Computed values

At the LAK on r²SCAN geometries level, a Zn atom (neighbours O at 1.93, 1.95 and 2.03 Å; H at 1.65 Å; nearest metal Zn at 2.54 Å; 1.65 Å from the defect) at an O vacancy holding two H (charge 0; as two H on metals; the missing O was bonded to 1 In, 1 Ga and 1 Zn; nearest metals Zn at 2.1 Å, In at 2.1 Å, Zn at 2.7 Å, Ga at 3.0 Å and Ga at 3.1 Å) in InGaZnO4 quenched into the amorphous state at 3 K ps⁻¹ (remark: such values missed their lab check; a learned potential made the glass) shows a quadrupole coupling C_Q of ⁶⁷Zn of -14.1 MHz and a field-gradient asymmetry η of 0.69.